Calculated properties

At the HSEsol level, ordered Ge0.75Si0.25 (R3m) (remark: doubtful: the step to a band edge, which was taken from another method's bands, may not hold here) shows a theoretical smallest direct gap of 0.997 eV. According to MACE-MPA-0 (machine-learned potential), AlInPSb (P3m1) (using the GaAlPSb cell parameters) (remark: without LO-TO splitting) has an ω_max(Γ) of 411 cm^-1. According to WC, BrC2Sc3 (P-3m1) has an average volume per atom of 15.3 Å³ per atom. According to r2SCAN, O9Pb3SnTi2 (P4mm) has a directionally averaged hole effective mass (harmonic mean) of 0.626 m₀. According to PET-OMat-S (machine-learned potential), a sheet of Bi2SeTe2 (remark: without LO-TO splitting) has an ω_max(Γ) of 152 cm^-1. According to PET-OMat-S (machine-learned potential), GeN4Sn2 (Pm) has a formation energy from the elements of 0.20 eV atom⁻¹. At the PBEsol level, HfMoO8Ti2 (P2) (remark: doubtful: the average over energy may be far from the value at the Fermi level itself, and can even change the other way) shows a spin polarization P close to the Fermi level of 63.20 %. According to PBEsol, Co2NiPt (C2/m) ((001)-plane biaxial strain: +1.2%) has a d_max from Co to its first coordination shell of 2.624 Å and an out-of-plane strain ε_⊥ for the (001) orientation of -1.192 %. At the LDA level, Pb4SeTe3 (R-3m) (+1.2% biaxial strain in the (0001) plane) shows a theoretical smallest direct gap of 0.452 eV. According to LDA, HfTi2NbSi8 (Amm2) (+4.5% biaxial strain in the (001) plane) has a DOS within ~0.4 eV of E_F of 0.379 states/eV per atom. At the MACE-MPA-0 (machine-learned potential) level, NiPd (R-3m) shows an average volume per atom of 13.3 Å³ per atom. At the PBEsol level, ordered Ge0.75Sn0.25 (C2/m) shows an average volume per atom of 25.7 Å³ per atom. At the PBEsol level, AlLa2O6Ru (P4/mmm) shows an average volume per atom of 11.4 Å³ per atom. According to r2SCAN, MnNi3O4 (P2/m) has a magnetic moment per atom of 0.00 μ_B/atom. Experimentally, unstrained AgCl (Fm-3m) has a band gap of 3.2 eV (indirect). At the GW (G₀W₀@PBE) level, rock-salt AgCl (Fm-3m) (+1.6% biaxial strain in the (111) plane) shows a theoretical E_gap of 2.26 eV. At the PBE level, Ni2P2Sr (Immm) shows a theoretical band gap on the k-point mesh, which may exceed the true gap (0 if below 0.1 eV) of 0.00 eV.